DFT results

When MoPt$_7$ in P-6m2 is calculated with HSE06, the formation energy is -0.1 eV per atom.